{"formula": "diamond (carbon)", "case": "Cu_C, neutral charge state, spin moment 3 μB, defect density 1×10²⁰ cm⁻³", "xc": "r²SCAN + T-matrix and Boltzmann transport", "remark": "this method missed its lab check; leaves out scattering by the defect's spin or reorientation", "κL reduction at 300 K [%]": 75, "additional thermal resistivity at 300 K [m K/kW]": 1.3}
{"formula": "Ti2GeC MAX phase", "sg": "P6_3/mmc", "case": "crystal structure from r2SCAN", "xc": "HSE06 + Boltzmann transport with a constant relaxation time", "remark": "the same calculation in r2SCAN missed its lab check on Hall coefficients for a constant mean free path; a component's sign depends on the scattering that is assumed", "ordinary RH at 295 K (H ∥ a, low-field limit, negative if electron-like) [×10⁻¹⁰ m³/C]": -3.42, "low-field ordinary Hall coefficient RH at 295 K for B ∥ c [×10⁻¹⁰ m³/C]": -0.939, "direction-averaged initial slope dρ_H/dB of the ordinary Hall resistivity at 295 K (negative if electron-like) [×10⁻¹⁰ m³/C]": -2.60}